When the hexagonal Mg(01-12) surface [P63/mmc] (16.9 Å thick slab, relaxed (1×1) surface, cleaved between atomic layers 0.63 Å apart, Mg atom 1.16 Å below the topmost atom) is calculated with DFT (r2SCAN), the outward displacement from the ideal bulk position is 0.02 angstrom, the in-plane displacement from the bulk position is 0.01 angstrom and the nearest-neighbour Mg-Mg distance is 3.083 angstrom.